HSE06@PBE run on Pb2SnGeS4 [Pm, No. 6] finished: calculated energy gap = 1.25 eV
PBE run on Pb2OFCl [Cmme, No. 67], (110) facet, 8.0 Å film finished: E_vac − E_VBM = 5.52 eV
PBE run on beryllium zinc oxide (BeZnO2) [P3m1, No. 156], lithium-for-beryllium substitution (Li_Be), 1 in 9 (remark: doubtful) finished: net spin magnetic moment per cell = 0.328 μB, maximum spin magnetic moment on a single atom = 0.048 μB
r²SCAN+rVV10 run on TiMo3S4Se4 [Pmm2, No. 25], neutral vacancy on the molybdenum sublattice (V_Mo) (site 1 of 3), 24-atom cell, from the pure elements finished: E_f = 2.90 eV
PBE run on CaGa2GeTe [P63mc, No. 186] finished: VRH shear modulus G = 24.69 GPa, polycrystalline Young's modulus (Hill) = 61.29 GPa, second-order elastic constant C11 = 81.60 GPa, second-order elastic constant C12 = 21.96 GPa, second-order elastic constant C13 = 20.65 GPa, second-order elastic constant C33 = 67.09 GPa
PBE run on delta-Pd2Al3, cadmium-for-aluminum substitution (Cd_Al) (6-fold site), 1 in 18 finished: mean density of states in a window of roughly ±0.4 eV centred on EF = 0.273 states/eV per atom
PBEsol run on potassium molybdenum telluride (KMo3Te3) [P63/m, No. 176] finished: unit cell dimension a = 9.595 Å, c-axis lattice parameter = 4.562 Å, calculated density = 6.481 g/cm³, mean nearest-neighbor separation = 2.843 Å, min. internuclear distance = 2.626 Å; vs experiment: a = 9.6, c = 4.6 Å
PBE run on CSi3 [P3m1, No. 156], (11-20) facet, 3.4 Å film finished: calculated direct band gap = 0.163 eV
r2SCAN run on lanthanum lutetium oxide (LaLuO3) [P21/m, No. 11], (100) facet, 11.9 Å film finished: mean nearest-neighbor separation = 2.227 Å, slab thickness d between the centres of the outermost atoms = 10.92 Å, min. internuclear distance = 2.097 Å
SevenNet-l3i5 (machine-learned potential) run on In-Bi compound In2Bi [P-6m2, No. 187], neutral bismuth-on-indium antisite defect (Bi_In) (14-fold site), 27-atom cell, Bi-rich finished: E_f = 0.11 eV
WC run on Nb4TaVC2N4 [Cm] finished: mean density of states in a window of roughly ±0.4 eV centred on EF = 0.481 states/eV per atom
PBE run on magnesium zinc oxide (MgZnO2) [R-3m, No. 166], (11-20) facet, 6.1 Å film finished: E_vac − E_VBM = 4.93 eV
PET-OMAD-S+D3(BJ) (machine-learned potential) run on Bi2Sb2S3Te3 [Cm] finished: VRH shear modulus G = 19.33 GPa, polycrystalline Young's modulus (Hill) = 49.89 GPa
MACE-MPA-0+D3(BJ) (machine-learned potential) run on tungsten molybdenum selenide (WMoSe4) [Pmmn, No. 59], ultrathin sheet, 5 layers finished: cleaving energy = 0.51 J/m²
PBE run on InGa2Al2Sb5 [Imm2], (100) surface, 8.9 Å film finished: mean nearest-neighbor separation = 2.695 Å, slab thickness d between the centres of the outermost atoms = 7.422 Å, min. internuclear distance = 2.665 Å
LDA run on tantalum niobium nitride (TaNb3N4) [Imm2, No. 44], (100) facet, 5.9 Å film finished: mean density of states in a window of roughly ±0.2 eV centred on EF = 0.632 states/eV per atom